Relaxed structures from a DFT study of interstitial H near the interface of amorphous SiO2 on β-Ga2O3(-201)

They can include metastable forms and reference structures, such as a clean host or a free molecule. Learned potentials proposed many of the starting structures, and made any amorphous part.

A periodic cell (Ga60HO156Si33, charge -1), relaxed in r2SCAN:
250
Lattice="10.5862 0 0 0.3246 10.5813 0 0 0 27.0751" pbc="T T T"
Ga 4.069 6.847 0.263
Ga 7.985 0.618 0.363
Ga 10.276 2.885 0.673
Ga 1.772 4.76 0.691
O 9.791 1.104 0.809
O 3.526 5.149 0.763
O 5.791 7.186 0.803
O 8.055 9.416 0.776
O 9.008 6.513 1.023
O 1.447 3.018 1.101
O 2.09 0.334 1.192
O 10.747 8.904 1.22
O 2.986 8.008 1.313
Ga 6.385 8.846 1.252
O 6.344 4.466 1.443
O 6.953 1.626 1.454
O 4.14 2.382 1.478
O 5.144 10.132 1.46
O 9.095 3.847 1.618
O 0.864 5.964 1.714
Ga 4.577 4.098 2.179
Ga 9.037 8.44 2.182
Ga 0.12 0.066 2.293
Ga 7.451 3.232 2.348
Ga 6.598 6.128 2.275
Ga 3.51 9.635 2.333
Ga 5.316 1.181 2.372
Ga 2.489 2.114 2.414
Ga 1.518 7.53 2.462
Ga 9.705 5.463 2.558
O 7.269 7.949 2.739
O 9.485 10.031 3.224
O 0.779 1.528 3.291
O 5.04 5.677 3.261
O 1.66 9.328 3.307
O 3.487 0.778 3.45
O 2.984 3.697 3.383
O 10.054 7.281 3.402
O 5.798 2.85 3.474
O 7.951 5.298 3.476
O 4.398 8.65 3.621
O 8.529 2.229 3.677
O 6.655 10.545 3.67
O 0.151 4.376 3.753
O 2.391 6.559 3.818
Ga 7.984 0.546 4.17
Ga 10.224 2.675 4.203
Ga 1.875 4.847 4.234
Ga 4.167 6.931 4.263
Ga 6.139 8.866 4.295
H 6.049 7.324 4.665
Ga 1.559 9.412 5.208
Ga 3.431 0.919 5.297
Ga 5.604 3.067 5.279
Ga 7.806 5.193 5.322
Ga 9.938 7.321 5.271
O 5.092 1.409 5.905
O 7.3 3.513 5.873
O 9.498 5.645 5.899
O 1.03 7.771 5.858
O 3.208 9.847 5.883
O 0.06 0.021 6.011
O 8.722 8.487 6.016
O 7.896 0.693 6.061
O 2.271 2.13 6.084
O 10.107 2.802 6.08
O 4.456 4.246 6.098
O 1.702 4.91 6.106
O 3.881 7.021 6.13
O 5.995 9.222 6.189
O 6.703 6.255 6.31
Ga 9.395 10.021 7.035
Ga 6.09 0.333 7.139
Ga 0.71 1.544 7.069
Ga 8.309 2.434 7.077
Ga 2.909 3.655 7.114
Ga 10.527 4.54 7.109
Ga 2.11 6.667 7.066
Ga 7.198 7.921 7.149
Ga 4.258 8.806 7.144
Ga 5.056 5.765 7.162
O 9.51 1.211 8.09
O 3.285 5.403 8.135
O 0.566 6.075 8.14
O 2.695 8.194 8.126
O 7.646 9.67 8.12
O 6.79 1.847 8.202
O 1.112 3.309 8.163
O 8.955 3.946 8.17
O 5.444 7.543 8.151
O 4.854 10.357 8.193
O 10.419 8.957 8.273
O 1.689 0.499 8.351
O 3.913 2.614 8.408
O 6.07 4.688 8.415
O 8.261 6.845 8.388
Ga 9.971 7.272 8.84
Ga 7.769 5.15 8.889
Ga 1.526 9.389 8.86
Ga 3.367 0.948 8.996
Ga 5.602 3.018 9.002
Ga 9.35 1.345 9.922
Ga 0.961 3.425 10.031
Ga 3.131 5.528 9.978
Ga 5.266 7.685 9.991
Ga 7.425 9.836 9.967
O 4.808 5.986 10.52
O 6.977 8.122 10.475
O 9.146 10.268 10.45
O 0.404 1.784 10.61
O 2.627 3.89 10.641
O 9.838 7.316 10.704
O 4.182 8.932 10.72
O 1.325 9.434 10.705
O 3.143 1.156 10.818
O 7.66 5.196 10.792
O 2.034 6.774 10.775
O 5.977 0.374 10.858
O 5.59 3.22 10.866
O 10.367 4.579 10.933
O 8.315 2.296 11.267
Ga 7.996 7.034 11.604
Ga 10.23 9.175 11.611
Ga 0.503 6.181 11.693
Ga 5.748 4.922 11.804
Ga 2.688 8.376 11.76
Ga 1.493 0.703 11.917
Ga 6.414 1.844 12.018
Ga 3.556 2.797 12.018
Ga 8.781 4.136 11.973
Ga 4.663 10.452 11.979
O 8.677 8.636 12.499
O 10.393 0.164 12.669
O 6.39 6.459 12.659
O 2.936 10.006 12.72
O 4.753 1.58 12.831
O 0.717 7.858 12.837
Ga 9.13 1.41 12.896
O 4.213 4.412 12.862
O 1.937 2.309 12.951
O 1.418 5.165 13.033
O 8.982 5.943 12.953
O 3.655 7.29 13.017
O 6.975 3.674 13.18
O 5.703 9.378 13.214
O 7.493 0.749 13.363
O 9.684 3.104 13.352
Ga 7.488 9.512 13.541
Ga 3.104 5.681 13.576
Ga 0.842 3.539 13.738
Ga 5.395 7.631 13.717
Si 8.411 6.574 14.418
Si 0.56 7.88 14.465
O 7.386 7.851 14.548
Si 6.986 3.867 14.828
O 0.87 9.38 14.944
O 9.781 7.217 15.049
O 1.669 6.871 15.08
O 7.793 5.253 15.168
O 4.826 7.228 15.4
O 7.659 2.555 15.529
O 5.498 3.961 15.507
O 0.736 4.188 15.457
O 9.236 0.368 15.624
O 3.139 5.147 15.649
Si 1.505 5.496 15.948
Si 0.473 10.435 16.088
O 1.118 1.15 16.289
Si 8.088 1.26 16.38
O 3.223 2.776 16.421
Si 4.169 4.081 16.395
Si 4.837 8.036 16.75
O 3.892 9.382 16.829
O 6.825 0.363 16.875
O 6.36 8.486 17.148
Si 2.091 2.01 17.287
O 0.959 5.935 17.382
O 0.511 9.546 17.428
O 8.884 1.702 17.71
O 4.465 4.562 17.922
O 4.222 7.143 17.978
Si 6.731 9.806 17.988
O 8.096 4.147 18.145
O 2.975 1.053 18.22
O 1.27 2.967 18.316
Si 3.791 10.116 18.284
Si 10.745 6.279 18.745
O 9.124 6.441 18.663
Si 8.425 2.732 18.845
Si 4.852 5.904 18.782
O 6.455 6.125 18.763
O 5.346 10.15 18.819
Si 0.99 9.207 18.933
O 7.986 9.546 18.992
Si 7.885 5.472 19.058
O 2.581 9.424 19.14
O 0.728 7.664 19.303
O 7.041 2.229 19.536
Si 0.592 3.455 19.717
O 0.497 5.067 19.742
O 9.686 2.835 19.847
O 10.552 10.114 19.819
Si 8.999 9.819 20.238
O 4.293 5.895 20.298
O 7.88 4.987 20.601
Si 6.934 1.579 21.029
O 1.385 3.067 21.045
O 8.108 0.488 21.064
O 5.491 0.893 21.261
O 9.082 8.582 21.28
O 3.304 10.309 21.684
Si 4.386 5.602 21.906
Si 7.294 4.373 21.989
Si 4.127 0.837 22.134
O 3.546 2.325 22.128
O 7.329 2.754 22.06
O 5.726 4.726 22.132
Si 2.333 3.355 22.318
O 3.02 4.818 22.312
O 0.864 8.828 22.507
Si 9.8 8.7 22.742
Si 2.155 9.803 22.786
O 4.527 6.897 22.865
O 8.267 4.958 23.124
O 1.203 0.619 23.266
O 9.255 10.063 23.447
O 9.289 7.392 23.551
O 4.532 0.535 23.666
O 1.481 3.119 23.698
O 3.061 9.195 23.97
Si 8.262 6.244 24.111
O 6.715 6.63 24.248
Si 5.207 7.193 24.348
Si 0.939 1.742 24.378
O 5.533 8.777 24.582
Si 4.398 9.897 24.608
O 9.948 1.621 24.717
Si 9.003 0.271 24.866
O 4.23 6.706 25.515
O 7.696 0.776 25.632
O 8.746 5.799 25.565
O 1.703 1.444 25.784
O 9.935 9.682 25.824
O 4.083 10.459 26.086
O 0.253 7.227 26.277
O 1.793 9.399 26.279
Si 2.266 0.174 26.642
O 10.723 4.623 26.701
Si 9.814 6.03 26.738
Si 0.37 8.786 26.657

A periodic cell (Ga60HO156Si33, charge -1), relaxed in r2SCAN:
250
Lattice="10.5862 0 0 0.3246 10.5813 0 0 0 27.0751" pbc="T T T"
Ga 4.117 6.874 0.334
Ga 7.987 0.668 0.393
Ga 10.222 2.978 0.716
Ga 1.787 4.785 0.702
O 9.773 1.182 0.832
O 3.542 5.188 0.823
O 8.064 9.45 0.824
O 5.851 7.213 0.903
O 9.031 6.65 0.995
O 1.409 3.058 1.107
O 2.08 0.372 1.207
O 10.781 8.967 1.223
Ga 6.391 8.905 1.294
O 6.929 1.692 1.448
O 4.094 2.417 1.445
O 3.03 8.032 1.389
O 5.121 10.15 1.515
O 6.329 4.507 1.553
O 9.035 3.936 1.676
O 0.868 6.009 1.681
Ga 9.043 8.488 2.238
Ga 0.149 0.118 2.274
Ga 5.279 1.238 2.349
Ga 4.569 4.11 2.252
Ga 2.472 2.128 2.399
Ga 7.415 3.239 2.448
Ga 6.633 6.172 2.36
Ga 3.519 9.633 2.426
Ga 9.728 5.554 2.513
Ga 1.469 7.588 2.47
O 7.181 8.198 2.922
O 9.522 10.079 3.227
O 0.794 1.564 3.299
O 1.727 9.366 3.334
O 2.953 3.729 3.365
O 5.096 5.733 3.379
O 10.232 7.441 3.378
O 3.469 0.758 3.463
O 5.602 2.78 3.498
O 8.167 6.007 3.458
O 6.341 0.172 3.69
O 8.573 2.215 3.685
O 10.71 4.418 3.739
O 4.523 8.575 3.694
O 2.339 6.561 3.803
H 7.195 4.15 3.94
Ga 8.043 0.567 4.203
Ga 10.242 2.709 4.215
Ga 1.84 4.85 4.24
Ga 4.062 6.898 4.277
Ga 6.181 9.101 4.256
Ga 7.724 5.119 5.136
Ga 9.903 7.236 5.222
Ga 1.532 9.369 5.229
Ga 3.419 0.901 5.311
Ga 5.632 3.021 5.313
O 5.084 1.358 5.947
O 9.409 5.575 5.877
O 0.991 7.724 5.869
O 3.204 9.806 5.868
O 6.583 6.322 6.025
O 8.726 8.447 5.975
O 0.373 10.575 6.015
O 7.888 0.649 6.082
O 2.258 2.107 6.081
O 10.103 2.781 6.088
O 7.245 3.483 6.088
O 4.432 4.205 6.087
O 1.673 4.889 6.102
O 3.846 6.998 6.118
O 6.013 9.114 6.087
Ga 9.389 9.967 7.021
Ga 6.101 0.293 7.149
Ga 0.701 1.522 7.075
Ga 8.302 2.391 7.142
Ga 2.892 3.633 7.116
Ga 10.478 4.51 7.094
Ga 5.066 5.729 7.088
Ga 2.068 6.628 7.078
Ga 7.202 7.836 7.059
Ga 4.232 8.749 7.119
O 9.514 1.168 8.094
O 3.267 5.377 8.119
O 0.525 6.032 8.135
O 5.447 7.496 8.092
O 2.675 8.155 8.121
O 7.619 9.603 8.081
O 1.11 3.281 8.154
O 4.857 10.287 8.153
O 1.696 0.455 8.33
O 6.793 1.766 8.284
O 8.985 3.879 8.255
O 8.232 6.769 8.308
O 10.397 8.916 8.266
O 3.915 2.572 8.393
O 6.067 4.682 8.38
Ga 9.926 7.234 8.817
Ga 1.506 9.355 8.849
Ga 7.77 5.091 8.895
Ga 3.377 0.9 8.969
Ga 5.6 3.002 8.977
Ga 9.331 1.326 9.923
Ga 5.261 7.646 9.94
Ga 7.411 9.8 9.932
Ga 0.94 3.404 10.017
Ga 3.12 5.499 9.962
O 6.974 8.077 10.427
O 9.127 10.239 10.423
O 4.798 5.958 10.498
O 0.394 1.758 10.595
O 2.614 3.861 10.625
O 9.81 7.284 10.68
O 4.178 8.892 10.685
O 1.308 9.404 10.689
O 5.967 0.328 10.844
O 3.141 1.118 10.79
O 5.588 3.202 10.845
O 7.646 5.17 10.79
O 2.02 6.744 10.763
O 10.354 4.55 10.942
O 8.302 2.269 11.273
Ga 7.974 7.012 11.595
Ga 10.21 9.152 11.591
Ga 0.485 6.16 11.682
Ga 2.683 8.346 11.732
Ga 5.739 4.901 11.792
Ga 1.48 0.676 11.893
Ga 6.407 1.812 11.985
Ga 3.546 2.771 11.995
Ga 8.765 4.115 11.984
Ga 4.654 10.423 11.952
O 8.651 8.618 12.473
O 10.376 0.14 12.647
O 6.371 6.444 12.646
O 2.927 9.977 12.69
O 4.747 1.557 12.802
O 4.203 4.386 12.845
O 0.694 7.841 12.82
Ga 9.119 1.387 12.906
O 1.928 2.281 12.932
O 8.97 5.931 12.947
O 1.407 5.144 13.022
O 3.642 7.269 13.006
O 6.972 3.672 13.176
O 5.686 9.357 13.195
O 7.478 0.729 13.36
O 9.679 3.079 13.356
Ga 7.469 9.495 13.524
Ga 3.094 5.657 13.555
Ga 0.84 3.515 13.727
Ga 5.378 7.615 13.708
Si 8.403 6.568 14.411
Si 0.55 7.875 14.45
O 7.373 7.84 14.535
Si 6.981 3.865 14.823
O 0.864 9.376 14.931
O 9.769 7.22 15.04
O 1.656 6.862 15.061
O 7.79 5.249 15.167
O 0.741 4.175 15.447
O 4.818 7.238 15.401
O 7.653 2.553 15.524
O 5.495 3.968 15.508
O 9.243 0.378 15.62
O 3.137 5.15 15.643
Si 1.5 5.491 15.934
Si 0.48 10.435 16.077
O 1.128 1.149 16.281
Si 8.092 1.264 16.378
O 3.227 2.784 16.426
Si 4.168 4.093 16.399
Si 4.837 8.046 16.749
O 3.895 9.394 16.829
O 6.832 0.365 16.877
O 6.362 8.494 17.148
Si 2.092 2.014 17.285
O 0.948 5.935 17.366
O 0.521 9.547 17.419
O 8.886 1.713 17.708
O 4.46 4.581 17.927
O 4.223 7.159 17.983
Si 6.733 9.812 17.991
O 8.101 4.16 18.146
O 2.976 1.061 18.222
O 1.267 2.968 18.312
Si 3.795 10.124 18.286
Si 10.745 6.286 18.733
O 9.125 6.455 18.661
Si 8.428 2.744 18.843
Si 4.853 5.921 18.789
O 6.456 6.134 18.762
O 5.349 10.159 18.822
Si 0.996 9.213 18.927
O 7.986 9.557 18.999
Si 7.888 5.485 19.058
O 2.586 9.431 19.142
O 0.734 7.669 19.291
O 7.043 2.247 19.537
Si 0.594 3.464 19.714
O 0.5 5.076 19.732
O 9.689 2.845 19.846
O 10.557 10.125 19.808
Si 9.006 9.839 20.238
O 4.305 5.927 20.312
O 7.884 5.007 20.603
Si 6.943 1.6 21.032
O 1.389 3.083 21.044
O 8.122 0.513 21.063
O 5.503 0.911 21.27
O 9.092 8.611 21.29
O 3.317 10.332 21.695
Si 4.39 5.628 21.923
Si 7.301 4.398 21.994
Si 4.138 0.863 22.142
O 3.554 2.35 22.125
O 7.334 2.778 22.062
O 5.734 4.757 22.145
Si 2.337 3.376 22.317
O 3.022 4.839 22.311
O 0.875 8.859 22.517
Si 9.811 8.734 22.75
Si 2.165 9.836 22.799
O 4.514 6.908 22.909
O 8.274 4.986 23.129
O 1.206 0.651 23.268
O 9.305 7.42 23.549
O 9.262 10.089 23.467
O 4.54 0.574 23.677
O 1.489 3.146 23.701
O 3.07 9.237 23.99
Si 8.273 6.279 24.108
O 6.729 6.671 24.242
Si 0.945 1.772 24.386
Si 5.221 7.226 24.375
O 5.54 8.814 24.591
Si 4.409 9.938 24.625
O 9.951 1.659 24.72
Si 9.013 0.306 24.882
O 8.755 5.855 25.566
O 4.29 6.749 25.586
O 7.703 0.793 25.657
O 1.718 1.467 25.784
O 9.971 9.738 25.844
O 4.111 10.505 26.108
O 0.293 7.279 26.256
O 1.84 9.424 26.297
Si 2.288 0.214 26.662
O 10.696 4.674 26.725
Si 9.829 6.111 26.729
Si 0.407 8.832 26.663

A periodic cell (Ga60HO156Si33, charge -1), relaxed in r2SCAN:
250
Lattice="10.5862 0 0 0.3246 10.5813 0 0 0 27.0751" pbc="T T T"
Ga 6.267 9.011 0.285
Ga 8.027 0.544 0.436
Ga 4.211 6.876 0.36
Ga 10.299 2.883 0.674
Ga 1.799 4.786 0.698
O 3.557 5.193 0.845
O 9.828 1.096 0.863
O 8.973 6.483 1.047
O 1.468 3.045 1.127
O 5.855 7.268 1.119
O 8.033 9.41 1.079
O 2.078 0.339 1.215
O 10.778 8.876 1.292
O 6.984 1.67 1.407
O 3.039 8.013 1.378
O 4.139 2.388 1.482
O 6.317 4.463 1.456
O 9.111 3.845 1.622
O 5.21 10.084 1.59
O 0.864 5.98 1.715
Ga 4.585 4.084 2.235
Ga 0.203 0.083 2.307
Ga 5.359 1.184 2.271
Ga 7.463 3.236 2.319
Ga 6.582 6.088 2.317
Ga 9.035 8.535 2.342
Ga 2.51 2.096 2.422
Ga 1.51 7.563 2.429
Ga 3.599 9.595 2.368
Ga 9.717 5.472 2.535
O 0.815 1.552 3.332
O 1.721 9.326 3.337
O 3 3.685 3.421
O 5.111 5.647 3.443
O 10.038 7.295 3.44
O 7.34 7.969 3.419
O 9.594 10.087 3.351
O 3.48 0.752 3.483
O 5.801 2.902 3.461
O 7.97 5.351 3.473
O 6.374 0.218 3.696
O 8.544 2.312 3.706
O 4.471 8.559 3.742
O 0.142 4.408 3.773
O 2.335 6.549 3.813
Ga 8.066 0.628 4.202
Ga 10.253 2.7 4.215
Ga 1.866 4.828 4.245
H 7.696 7.492 4.18
Ga 6.082 9.202 4.209
Ga 4.072 6.862 4.276
Ga 1.572 9.431 5.218
Ga 3.416 0.953 5.309
Ga 5.6 3.076 5.258
Ga 7.805 5.179 5.317
Ga 10.002 7.297 5.315
O 5.09 1.425 5.924
O 7.286 3.534 5.91
O 9.484 5.638 5.929
O 1.073 7.782 5.89
O 3.22 9.866 5.902
O 0.082 0.032 6.043
O 6.627 6.403 6.04
O 8.773 8.478 6.03
O 7.913 0.71 6.087
O 2.268 2.153 6.11
O 10.111 2.81 6.098
O 4.46 4.252 6.106
O 1.702 4.918 6.121
O 3.878 7.024 6.13
O 6.024 9.188 6.083
Ga 9.419 10.029 7.045
Ga 6.111 0.354 7.128
Ga 0.72 1.554 7.098
Ga 8.322 2.445 7.097
Ga 2.918 3.67 7.131
Ga 10.536 4.535 7.128
Ga 5.082 5.788 7.105
Ga 2.118 6.665 7.102
Ga 7.217 7.929 7.099
Ga 4.261 8.807 7.12
O 9.524 1.214 8.108
O 3.296 5.409 8.14
O 5.476 7.549 8.102
O 2.721 8.193 8.146
O 7.634 9.668 8.093
O 6.803 1.86 8.214
O 1.12 3.315 8.184
O 8.972 3.938 8.204
O 0.561 6.08 8.153
O 4.886 10.347 8.161
O 6.11 4.724 8.347
O 8.255 6.822 8.324
O 10.427 8.959 8.286
O 1.715 0.497 8.362
O 3.93 2.619 8.412
Ga 9.954 7.277 8.835
Ga 7.794 5.147 8.917
Ga 1.54 9.388 8.867
Ga 3.401 0.942 8.989
Ga 5.617 3.059 8.976
Ga 9.349 1.348 9.936
Ga 7.422 9.833 9.949
Ga 0.958 3.426 10.048
Ga 3.133 5.528 9.983
Ga 5.272 7.683 9.954
O 6.987 8.111 10.439
O 9.141 10.264 10.44
O 4.821 5.985 10.492
O 0.407 1.781 10.618
O 2.63 3.89 10.644
O 9.823 7.312 10.698
O 4.191 8.925 10.701
O 1.324 9.429 10.71
O 5.975 0.372 10.841
O 3.153 1.15 10.81
O 5.61 3.241 10.842
O 7.661 5.203 10.8
O 2.033 6.773 10.777
O 10.361 4.578 10.949
O 8.314 2.297 11.277
Ga 7.985 7.042 11.612
Ga 10.223 9.174 11.61
Ga 0.5 6.183 11.695
Ga 2.697 8.374 11.75
Ga 5.744 4.93 11.805
Ga 1.492 0.697 11.913
Ga 6.42 1.849 11.991
Ga 3.551 2.799 12.017
Ga 8.774 4.14 11.996
Ga 4.668 10.456 11.967
O 8.663 8.641 12.494
O 10.387 0.162 12.666
O 6.377 6.473 12.651
O 2.943 10.003 12.71
O 4.763 1.591 12.812
O 0.697 7.854 12.838
Ga 9.126 1.407 12.914
O 1.937 2.304 12.949
O 4.209 4.419 12.854
O 1.417 5.162 13.033
O 8.966 5.944 12.963
O 3.65 7.289 13.014
O 6.969 3.687 13.179
O 5.698 9.381 13.206
O 7.483 0.749 13.357
O 9.682 3.1 13.364
Ga 7.48 9.516 13.545
Ga 3.099 5.683 13.586
Ga 0.842 3.535 13.739
Ga 5.385 7.639 13.721
Si 8.395 6.573 14.429
Si 0.543 7.878 14.467
O 7.374 7.853 14.55
Si 6.965 3.866 14.831
O 0.847 9.38 14.945
O 1.655 6.87 15.078
O 9.766 7.215 15.058
O 7.77 5.253 15.177
O 4.812 7.231 15.402
O 7.631 2.547 15.523
O 5.473 3.956 15.505
O 0.724 4.186 15.456
O 9.208 0.366 15.622
O 3.126 5.147 15.65
Si 1.489 5.496 15.949
Si 0.446 10.435 16.09
O 1.089 1.152 16.285
Si 8.055 1.253 16.381
O 3.193 2.78 16.433
Si 4.149 4.078 16.403
Si 4.813 8.03 16.759
O 3.866 9.375 16.834
O 6.795 0.351 16.877
O 6.334 8.481 17.165
Si 2.057 2.008 17.293
O 0.933 5.933 17.378
O 0.48 9.55 17.431
O 8.842 1.699 17.712
O 4.449 4.559 17.927
O 4.19 7.133 17.979
Si 6.701 9.805 18.004
O 2.94 1.045 18.22
O 8.005 4.125 18.157
O 1.228 2.953 18.324
Si 3.759 10.108 18.289
Si 10.71 6.267 18.74
O 9.088 6.408 18.651
Si 4.821 5.902 18.796
O 6.421 6.135 18.789
O 5.312 10.152 18.827
Si 8.362 2.714 18.853
Si 0.955 9.2 18.936
O 7.951 9.552 19.015
Si 7.842 5.457 19.07
O 2.548 9.413 19.139
O 0.682 7.657 19.294
O 6.996 2.181 19.557
Si 0.537 3.446 19.719
O 0.467 5.059 19.736
O 9.628 2.838 19.841
O 10.521 10.103 19.827
O 4.255 5.886 20.308
Si 8.971 9.809 20.262
O 7.852 4.976 20.614
O 8.103 0.478 21.102
Si 6.91 1.549 21.063
O 1.292 3.054 21.065
O 5.486 0.836 21.326
O 9.048 8.57 21.302
O 3.289 10.267 21.693
Si 4.346 5.57 21.916
O 3.502 2.312 22.003
Si 7.264 4.358 22.001
Si 4.082 0.829 22.137
O 7.302 2.74 22.073
O 5.692 4.701 22.13
Si 2.292 3.325 22.299
O 2.975 4.786 22.298
O 0.84 8.806 22.486
Si 9.787 8.672 22.756
Si 2.116 9.791 22.784
O 4.467 6.837 22.904
O 8.233 4.935 23.142
O 1.149 0.615 23.223
O 9.251 10.011 23.51
O 9.319 7.342 23.55
O 4.376 0.635 23.712
O 1.488 3.082 23.706
O 2.974 9.213 24.012
Si 8.258 6.231 24.116
O 6.732 6.688 24.212
Si 5.217 7.229 24.328
O 5.477 8.836 24.325
Si 0.92 1.709 24.375
Si 4.338 9.917 24.596
O 9.934 1.588 24.735
Si 8.987 0.242 24.918
O 8.719 5.779 25.577
O 4.353 6.782 25.6
O 7.702 0.762 25.706
O 1.681 1.405 25.782
O 9.889 9.67 25.924
O 4.055 10.427 26.105
O 10.802 7.216 26.308
O 1.765 9.371 26.33
Si 2.24 0.149 26.666
O 10.726 4.623 26.715
Si 0.346 8.762 26.718
Si 9.78 6.013 26.759
